Simulation summary

## reaction Rh(C2H4)2(Cp)* → Rh(C2H4)2* + (Cp)* on Rh(211) precovered with 7.9 O per nm², in-plane cell area 1.78 nm²
RPBE//rev-vdW-DF2 results
remark: the layer rearranges into a higher form than its reference, and a lower one may exist; only an estimate, as no saddle converged
ETS − E(gas-phase reactant): 2.12 eV

## elementary step *SiFI3 → *SiI3 + *F on the Ni/Si-terminated (010) facet of NiSi in the cell setting with b < a < c
r²SCAN+rVV10//rev-vdW-DF2 results
remark: the same calculation in rev-vdW-DF2 missed its lab check; it probably has a faster way to split; only an estimate, as no saddle converged; a reactant or product has no intact minimum
ETS − E(gas-phase reactant): -1.17 eV

## surface reaction Mo(PF3)6_ads → Mo(PF3)5_ads + PF3_ads on Mo(110) with a H precoverage of 4.6 × 10¹⁴ atoms/cm², in-plane cell area 1.75 nm²
RPBE//rev-vdW-DF2 results
remark: any barrier to entering the layer is left out; only an estimate, as no saddle converged
ETS − E(gas-phase reactant): 1.20 eV

## HF(ad) → F(ad) + H(ad) on the Si-terminated C54-phase TiSi2(111) slab pre-dosed with 15.4 F per nm², in-plane cell area 1.36 nm²
RPBE//rev-vdW-DF2 results
remark: the layer has a lower arrangement that the search missed; the surface itself rearranges; counts from the reactant's rearranged layer; may include a further rebuilding of the surface
ETS − E(gas-phase reactant): 0.88 eV
ETS(covered) − ETS(clean), both relative to the gas phase: 0.45 eV

## reaction Ru(CH2CHCHCH2)(PhEt)* → Ru(cyclo[C(CH2CH2)CHCHCHCHCH])(CH2CHCHCH2)* + H* on Ru(10-15) precovered with 5.9 CO per nm², 1.69 nm² cell, PhEt: ethylbenzene
optB88-vdW//rev-vdW-DF2 results
remark: the same calculation in rev-vdW-DF2 missed its lab check on clean surfaces' barriers; any barrier to entering the layer is left out
ETS − E(gas-phase reactant): -2.72 eV

## SiHCl3(a) → SiCl3(a) + H(a) on Si-terminated TaSi2(10-12) predosed to a coverage of 17.7 Ta atoms/nm², in-plane cell area 1.53 nm²
optB88-vdW//rev-vdW-DF2 results
remark: the same calculation in rev-vdW-DF2 missed its lab check on clean surfaces' barriers; the layer has a lower arrangement that the search missed; the surface itself rearranges; the path may rise further; only an estimate, as no saddle converged
ETS − E(gas-phase reactant): -0.68 eV

## the reaction (CH3)2NNH2* → CH3N(CH2)NH2* + H* on Ir(111) precovered with 2.9 PF3 per nm², 1.03 nm² cell
optB88-vdW//rev-vdW-DF2 results
remark: the same calculation in rev-vdW-DF2 missed its lab check on clean surfaces' barriers; any barrier to entering the layer is left out
ETS − E(gas-phase reactant): -1.00 eV

## the reaction Al(CH3)2Cl* → Al(CH3)2* + Cl* on Al/Sc-terminated Al3Sc(111) precovered with 5.2 I per nm², 1.16 nm² cell
rev-vdW-DF2 results
remark: this method missed its lab check on clean surfaces' barriers; the saddle has no imaginary mode on a rigid slab; any barrier to entering the layer is left out
ETS − E(gas-phase reactant): -0.47 eV

## reaction Al(N(CH3)2)3* → Al(N(CH3)2)2* + N(CH3)2* on Al-terminated RuAl(100) precovered with 1.9 (EtCp) per nm², in-plane cell area 1.61 nm²
rev-vdW-DF2 results
remark: this method missed its lab check on clean surfaces' barriers; the layer has a lower arrangement that the search missed; the layer rearranges into a higher form than its reference, and a lower one may exist; the search may have missed a lower arrangement of the layer
ETS − E(gas-phase reactant): -1.36 eV
ETS(covered) − ETS(clean), both relative to the gas phase: 0.80 eV

## SiH3Cl* dissociation to SiH2Cl* + H* on the (111) face of Si-terminated CoSi2 carrying 6.3 CH2CHCH2 per nm², in-plane cell area 1.12 nm²
r²SCAN+rVV10//rev-vdW-DF2 results
remark: the same calculation in rev-vdW-DF2 missed its lab check on clean surfaces' barriers; the barrier may be too high, as the path starts above the reactants' lowest state; the surface itself rearranges; the layer rearranges into a higher form than its reference, and a lower one may exist; the search may have missed a lower arrangement of the layer; a lower path may have been missed; DFT didn't follow the whole path
ETS − E(gas-phase reactant): 1.72 eV

## elementary step SiH3Cl* → SiH2Cl* + H* on the Si termination of tetragonal WSi2(112) at 16.9 nm⁻² F precoverage, in-plane cell area 1.24 nm²
optB88-vdW//rev-vdW-DF2 results
remark: the same calculation in rev-vdW-DF2 missed its lab check on clean surfaces' barriers; the layer has a lower arrangement that the search missed; the barrier may be too high, as the path starts above the reactants' lowest state; the surface itself rearranges; the layer rearranges into a higher form than its reference, and a lower one may exist; may include a further rebuilding of the surface
ETS − E(gas-phase reactant): 2.02 eV

## reaction Co(tmeda)Cl2* → Co(CH3N(CH2)CH2CH2N(CH3)CH3)Cl2* + H* on Co/Si-terminated CoSi(100) precovered with 2.6 N(CH3)2 per nm², 1.56 nm² cell, tmeda: tetramethylethylenediamine
r²SCAN+rVV10//rev-vdW-DF2 results
remark: the same calculation in rev-vdW-DF2 missed its lab check on clean surfaces' barriers; the barrier may be far too high, as the path may not begin at the reactant's lowest pose; any barrier to entering the layer is left out; the slab's lower magnetic state isn't used
ETS − E(gas-phase reactant): -0.24 eV

## elementary step NiCl2* → NiCl* + Cl* over Al/Ni-terminated NiAl(110) with 12.8 Al adatoms per nm², in-plane cell area 0.94 nm²
optB88-vdW//rev-vdW-DF2 results
remark: the same calculation in rev-vdW-DF2 missed its lab check on clean surfaces' barriers
ETS − E(gas-phase reactant): -4.10 eV
ETS(covered) − ETS(clean), both relative to the gas phase: -1.23 eV

## Si2Cl6* → 2 SiCl3* at the Si-terminated tetragonal MoSi2(112) surface covered beforehand by 19.4 Mo per square nanometre, in-plane cell area 1.24 nm²
RPBE//rev-vdW-DF2 results
remark: only an estimate, as no saddle converged; a reactant or product has no intact minimum
ETS − E(gas-phase reactant): 0.08 eV

## the reaction NiCp(NO)* → Ni(NO)* + (Cp)* on Ni-terminated δ-Ni2Si(100) (axes b < a < c) precovered with 7.6 H per nm², 1.05 nm² cell
optB88-vdW//rev-vdW-DF2 results
remark: the same calculation in rev-vdW-DF2 missed its lab check on clean surfaces' barriers; the barrier may be too high, as the path starts above the reactants' lowest state; the layer rearranges into a higher form than its reference, and a lower one may exist
ETS − E(gas-phase reactant): -0.82 eV

## the reaction Cu(P(CH3)3)(Cp)* → Cu(cyclo[CCHCHCHCH])(P(CH3)3)* + H* on Al-terminated θ-CuAl2(001) precovered with 21.9 Cu per nm², 1.83 nm² cell
r²SCAN+rVV10//rev-vdW-DF2 results
remark: the same calculation in rev-vdW-DF2 missed its lab check on clean surfaces' barriers; the layer has a lower arrangement that the search missed; the surface itself rearranges; the layer is metastable
ETS − E(gas-phase reactant): -1.90 eV
ETS(covered) − ETS(clean), both relative to the gas phase: -1.11 eV

## dissociation of adsorbed Co(CO)3(NO) into adsorbed Co(CO)3 and NO on the Al/Co-terminated CoAl(110) surface bearing 4.4 CH3 per nm², in-plane cell area 0.91 nm²
rev-vdW-DF2 results
remark: this method missed its lab check on clean surfaces' barriers; the barrier may be too high, as the path starts above the reactants' lowest state; the saddle has no imaginary mode on a rigid slab; the layer rearranges into a higher form than its reference, and a lower one may exist
ETS − E(gas-phase reactant): -1.71 eV

## Si2Cl6* → 2 SiCl3* at the Si-terminated Mo3Si(110) surface covered beforehand by 3.0 PF3 per square nanometre, in-plane cell area 1.35 nm²
RPBE//rev-vdW-DF2 results
remark: the layer rearranges into a higher form than its reference, and a lower one may exist; any barrier to entering the layer is left out; only an estimate, as no saddle converged
ETS − E(gas-phase reactant): 2.93 eV